{"compound": "Ni4PdCoFe2", "space_group": "Pmma, No. 51", "system": "2 + 2 superlattice", "method": "PBEsol", "average distance between Co and its 12 nearest neighbours [Å]": 2.481}